Calculated properties

When Pb2SnMgTeS3 [P-1] is calculated with PET-OMAD-S (machine-learned potential) (remark: doubtful: the cell and its end members may not have kept one structure), the energy of mixing from Pb2SnMgTe4 and Pb2SnMgS4 in the C2/m structure is 48.98 meV/atom.